harmonic transition-state theory on r²SCAN+rVV10//rev-vdW-DF2 gives the dissociation of adsorbed RuO into adsorbed Ru and O on Ru(10-15) (remark: the same calculation in rev-vdW-DF2 missed its lab check on barriers) a log10(kf/s⁻¹) at 200 °C of 3.8, a log10(kf/s⁻¹) at 300 °C of 5.4, a log10(kf/s⁻¹) at 400 °C of 6.6 and a base-10 logarithm of the per-site reverse rate constant in s⁻¹ at 300 °C and unit coverages of 4.9. ωB97X-D3(BJ) gives the gas-phase reaction Al(CH3)3 + SiH(OSiH3)3 → Al(Si(OSiH3)3)(CH3)2 + CH4 (second reactant: a molecular model of a hydride; surface modeled: silica) (remark: the new group bends back onto the metal, which a surface may not allow) an Al-Si distance (new bond, first product) of 2.45 Å, a Mayer bond index for the Al-Si bond formed in the first product of 0.83 and a Hirshfeld stockholder charge on the first product's aluminum atom of 0.43 e. PBE0-D3(BJ) on r²SCAN+rVV10 geometries predicts that the reaction Zn-O + H2O → Zn-OH + H-O of one molecule with one Zn-O bond in amorphous-phase InGaZnO4 (lowest found in a search over such bonds) (remark: barely checked against measurements; a learned potential made the glass; probably about 0.2 eV too low, to judge by coupled cluster on molecules; the search is unsure in glasses with a metal; the molecule may have easier ways to react; the attacked bond doesn't fully break) has a ΔE‡ (relative to the separated gas molecule and glass) of -0.02 eV. GGA-PBEsol predicts that Ruddlesden-Popper Sr2TiO4 with 2 K for Sr and 2 Ta for Ti in 4 formula units (lowest arrangement found, stress-free, space group Cm, the ideal Ruddlesden-Popper cell's axes a ≤ b) (remark: not checked against measurements; functionals disagree on whether it's polar; the cell is polar, so this may be a frozen ferroelectric's response; its symmetry isn't settled; includes local shifts around the defects) has a polarization P from ionic displacements and formal charges of 4.7 μC/cm².